With DD-r2SCAN, we obtain for the W–H complex (W_Hf–Hᵢ) in monoclinic hafnium dioxide [P2₁/c, no. 14] (net magnetization 2 μB (q = +1), 1 μB (q = 0), metastable geometry for q = +1) (remark: such values missed their lab check) an energy released on relaxing charge state +1 from the equilibrium geometry of charge state 0 to its own of 3.11 eV and an energy released on relaxing charge state 0 from the equilibrium geometry of charge state +1 to its own of 2.44 eV.
With HISS, we obtain for Re at the In position in bixbyite indium sesquioxide [Ia3̄, no. 206] (In site type: 6 × O at mean 2.19 Å, spin polarization 1 μB at q = +3 and 2 μB at q = +2) (remark: such values missed their lab check) an energy released on relaxing charge state +3 from the equilibrium geometry of charge state +2 to its own of 1.11 eV, a Huang–Rhys factor S for relaxation in charge state +3 from the geometry of charge state +2 of 25, an effective phonon energy ħΩ in charge state +3, along the +3/+2 configuration coordinate of 40 meV, an energy released on relaxing charge state +2 from the equilibrium geometry of charge state +3 to its own of 1.16 eV, a Huang–Rhys factor S for relaxation in charge state +2 from the geometry of charge state +3 of 28 and an effective phonon energy ħΩ in charge state +2, along the +3/+2 configuration coordinate of 38 meV.
With HISS, we obtain for the C–P complex (C_Si–P_Si) in 4H-carborundum [P6₃mc, no. 186] (Si(k) and Si(k) sites, total magnetization 0 μ_B (q = +1) and 1 μ_B (q = 0)) (remark: one charge is never the lowest (negative U); such values missed their lab check) an energy released on relaxing charge state +1 from the equilibrium geometry of charge state 0 to its own of 1.36 eV, a Huang–Rhys factor S for relaxation in charge state +1 from the geometry of charge state 0 of 18, an effective phonon energy ħΩ in charge state +1, along the +1/0 configuration coordinate of 74 meV, an effective phonon energy ħΩ in charge state 0, along the +1/0 configuration coordinate of 49 meV and an emission linewidth at 0 K for hole capture by the 0 charge state of 0.39 eV.
Calculations on N at the S position in 2H-molybdenum(IV) sulfide [P6₃/mmc, no. 194] (total spin moment of 1 μB in the 0 charge state and 0 μB in the -1 charge state) with HSE06 (remark: such values missed their lab check) yield an energy released on relaxing charge state 0 from the equilibrium geometry of charge state -1 to its own of 0.03 eV, a Huang–Rhys factor S for relaxation in charge state 0 from the geometry of charge state -1 of 0.94, an effective phonon energy ħΩ in charge state 0, along the 0/-1 configuration coordinate of 29 meV, an energy released on relaxing charge state -1 from the equilibrium geometry of charge state 0 to its own of 0.03 eV, a Huang–Rhys factor S for relaxation in charge state -1 from the geometry of charge state 0 of 1.0 and an effective phonon energy ħΩ in charge state -1, along the 0/-1 configuration coordinate of 31 meV.
Calculations on the C–N complex (C_Ge–N_Ge) in germanium (total spin moment of 1 μB in the 0 charge state and 0 μB in the -1 charge state) with DD-r2SCAN (remark: such values missed their lab check) yield an energy released on relaxing charge state 0 from the equilibrium geometry of charge state -1 to its own of 0.11 eV, a Huang–Rhys factor S for relaxation in charge state 0 from the geometry of charge state -1 of 5.5, an effective phonon energy ħΩ in charge state 0, along the 0/-1 configuration coordinate of 21 meV, an energy released on relaxing charge state -1 from the equilibrium geometry of charge state 0 to its own of 0.11 eV, a Huang–Rhys factor S for relaxation in charge state -1 from the geometry of charge state 0 of 5.5 and an effective phonon energy ħΩ in charge state -1, along the 0/-1 configuration coordinate of 21 meV.
With DD-r2SCAN, we obtain for H in an interstitial position in tungstenite (tungsten(IV) sulfide) [P6₃/mmc, no. 194] (net magnetization 0 μB (q = +1), 1 μB (q = 0), metastable geometry for q = +1) (remark: from an extrapolated curve; such values missed their lab check) an energy released on relaxing charge state 0 from the equilibrium geometry of charge state +1 to its own of 0.67 eV.
With HISS, we obtain for N on Si's site next to interstitial C in diamond cubic Si [Fd-3m] (net spin 1 μB at charge 0 and 0 μB at charge -1) (remark: such values missed their lab check) an energy released on relaxing charge state 0 from the equilibrium geometry of charge state -1 to its own of 0.20 eV, a Huang–Rhys factor S for relaxation in charge state 0 from the geometry of charge state -1 of 6.5, an effective phonon energy ħΩ in charge state 0, along the 0/-1 configuration coordinate of 31 meV, an energy released on relaxing charge state -1 from the equilibrium geometry of charge state 0 to its own of 0.18 eV, a Huang–Rhys factor S for relaxation in charge state -1 from the geometry of charge state 0 of 5.3 and an effective phonon energy ħΩ in charge state -1, along the 0/-1 configuration coordinate of 34 meV.
With r2SCAN, we obtain for Au at the Ti position in rutile titanium(IV) oxide (total spin moment of 0 μB in the +1 charge state and 1 μB in the 0 charge state) (remark: one charge is never the lowest (negative U); depends on the cell's size; a lower state was found; such values missed their lab check) an energy released on relaxing charge state +1 from the equilibrium geometry of charge state 0 to its own of 0.86 eV, a Huang–Rhys factor S for relaxation in charge state +1 from the geometry of charge state 0 of 13, an effective phonon energy ħΩ in charge state +1, along the +1/0 configuration coordinate of 61 meV, an energy released on relaxing charge state 0 from the equilibrium geometry of charge state +1 to its own of 0.83 eV, a Huang–Rhys factor S for relaxation in charge state 0 from the geometry of charge state +1 of 13 and an effective phonon energy ħΩ in charge state 0, along the +1/0 configuration coordinate of 59 meV.
Calculations on the Mg–H complex (Mg_Al–Hᵢ) in α-aluminium oxide (net magnetization 0 μB (q = 0), 1 μB (q = -1), metastable geometry for q = 0) with HSE06 (remark: one charge is never the lowest (negative U); such values missed their lab check) yield an energy released on relaxing charge state 0 from the equilibrium geometry of charge state -1 to its own of 4.20 eV.
With HSE06, we obtain for the W–Zn complex (W_In–Zn_Ga) in indium gallium zinc oxide [P2/m, no. 10] (cation-ordered structure, In site coordinated by 6 O, average distance 2.19 Å, total magnetic moment 0 μB for q = +2 and 1 μB for q = +1) (remark: such values missed their lab check) an energy released on relaxing charge state +2 from the equilibrium geometry of charge state +1 to its own of 1.09 eV, a Huang–Rhys factor S for relaxation in charge state +2 from the geometry of charge state +1 of 51, an effective phonon energy ħΩ in charge state +2, along the +2/+1 configuration coordinate of 18 meV, an effective phonon energy ħΩ in charge state +1, along the +2/+1 configuration coordinate of 17 meV and an emission linewidth at 0 K for hole capture by the +1 charge state of 0.36 eV.
Calculations on Sb at the Zn position in zinc telluride (total spin moment of 1 μB in the +2 charge state and 0 μB in the +1 charge state) with HISS (remark: such values missed their lab check) yield an energy released on relaxing charge state +2 from the equilibrium geometry of charge state +1 to its own of 0.19 eV, a Huang–Rhys factor S for relaxation in charge state +2 from the geometry of charge state +1 of 12, an effective phonon energy ħΩ in charge state +2, along the +2/+1 configuration coordinate of 15 meV, an energy released on relaxing charge state +1 from the equilibrium geometry of charge state +2 to its own of 0.22 eV, a Huang–Rhys factor S for relaxation in charge state +1 from the geometry of charge state +2 of 13 and an effective phonon energy ħΩ in charge state +1, along the +2/+1 configuration coordinate of 16 meV.
With HISS, we obtain for F at the O position in baddeleyite (zirconium oxide) (O site type: 3 × Zr at mean 2.09 Å, spin polarization 0 μB at q = +1 and 1 μB at q = 0) (remark: from an extrapolated curve; such values missed their lab check) an energy released on relaxing charge state 0 from the equilibrium geometry of charge state +1 to its own of 0.78 eV and a Huang–Rhys factor S for relaxation in charge state 0 from the geometry of charge state +1 of 15.